First-principles data

Q: What does DFT (r2SCAN) give for HfO₂:Y (Pca2₁, 6.25% cation-site substitution, 1.56% of O sites vacant for charge balance) ((001) thin film, in-plane biaxial strain -1%, one Hf₃₀Y₂O₆₃ quasirandom supercell, homogeneous ferroelectric switching with the path passing through the tetragonal polymorph) (remark: not checked against measurements)?
A: The polarisation switching barrier is 70.7 meV per formula unit, the end-point energy difference of the switching path (final minus initial) at fixed dopant arrangement is 18.8 meV per formula unit and the ferroelectric polarization P_s along c, half of the total reversal 2P_s is 50.3 μC cm⁻².

Task: estimate the r2SCAN on HSE06 geometries result for B_{C}-As_{Si} in 4H-SiC (4H polytype, charge +1, spin 1/2, on the quasi-cubic site of C and the quasi-cubic site of Si, about C1 symmetry, nucleus: Si with 3 C at 1.87 to 1.91 Å and 1 B at 1.98 Å, 1.98 Å from the atom with the most spin) (remark: probably depends on the cell's size; the isotropic part lacks core polarization).
Answer: ²⁹Si isotropic hf coupling (A_xx + A_yy + A_zz)/3 2.86 MHz and anisotropic ²⁹Si hyperfine constant b (A∥ = a + 2b) -9.57 MHz

Task: estimate the rev-vdW-DF2 result for the band of the Si-O stretch of OH bonded to Si (mixed with the bend of OH bonded to Si; the highest in wavenumber of 3 such; one mode per cell) at the reacting site after the step O-H* + HfCl4 → O-HfCl3* + HCl on amorphous SiO₂ with 4.1 OH/nm² (supercell cross-section 1.5 nm²) (remark: such values missed their lab check in r2SCAN+rVV10; one small patch, and a learned potential made the glass; the product may have lower forms).
Answer: wave number (harmonic) 1046 cm⁻¹

Q: What does LAK on r2SCAN geometries give for an O atom (bonded to 1 In and 3 Zn; 3.33 Å from the defect) at an O vacancy holding one H (charge +1; as H on metal; the missing O was bonded to 2 In and 1 Zn; nearest metals Zn at 1.8 Å, In at 2.0 Å, In at 2.3 Å, In at 3.2 Å and Zn at 3.5 Å) in In-Zn-O in the amorphous phase (In:Zn at. ratio 1:2) (remark: such values missed their lab check; a learned potential made the glass)?
A: The nuclear quadrupole coupling constant C_Q of ¹⁷O is -3.56 MHz.

Task: estimate the DFT (r2SCAN) result for (Ca, W) co-doped monoclinic ZrO₂ (P21/c) with 3.12% Ca and 3.12% W on the cation sites (zero pressure, one Zr₃₀CaWO₆₄ SQS) (remark: not checked against measurements).
Answer: mean electronic dielectric constant 4.88

Q: What does r2SCAN with HSE06 band edges give for Co_{Nb} in B-Nb₂O₅ (C2/c, #15) (chemical potentials referenced to the elemental phases) (remark: not checked against measurements)?
A: The formation energy ΔE_f with the Fermi level at the center of the bandgap is 8.26 eV and the preferred defect charge q with the electron chemical potential at mid-gap is -2 e.

Q: What does r2SCAN+rVV10 give for an isolated Zn adatom at the A-type step (square microfacet) of Cu(111)?
A: The distance to the nearest Cu atom at the step's foot is 2.44 Å, the Bader charge at the step's foot is 0.20 e and the absolute Hirshfeld spin magnetic moment at the base of the step is 0.00 Bohr magnetons.

Q: What does LAK on r2SCAN geometries give for an O atom (bonded to 3 In and 1 Zn; 2.72 Å from the defect) at interstitial H (charge -1; as H on metal; nearest metals In at 1.9 Å, In at 2.0 Å, Zn at 2.3 Å, Zn at 2.8 Å and In at 3.2 Å) in amorphous mixed oxide of indium, gallium and zinc in the atomic proportions 3:1:2 (remark: such values missed their lab check; a learned potential made the glass; usually not the lowest form at this charge)?
A: The nuclear quadrupole coupling constant C_Q of ¹⁷O is 3.45 MHz.